DFT results

compound, system, theory, remark, "permanent energy change of the relaxed substrate and any sputtered or scattered species at rest, referenced to the unbombarded substrate and free projectile [eV]"
F-passivated 2×1 Si(100) surface with each dimer atom capped by a single F, "one impact of a neutral 15 eV Ar atom, incident along the normal, aimed at a point 0.1 Å from the highest Si atom, on a line that passes 0.59 Å from F 1.5 Å above the top and 0.10 Å from Si at the top, slab at 0 K", RPBE on r²SCAN geometries, "not checked against measurements; one trajectory, not a mean", 2.78
fluorinated (1̄11) surface of monoclinic HfO₂ with 18.3 fluorine atoms per square nanometer, "one impact of a neutral 15 eV Ar atom, incident along the normal, aimed at a point 0.1 Å from the middle of the widest gap between the top atoms, on a line that passes 1.73 Å from F 1.0 Å above the top and 1.85 Å from F 0.3 Å above the top, slab at 0 K", RPBE on r²SCAN geometries, "not checked against measurements; one trajectory, not a mean; too near zero to tell its sign", -0.15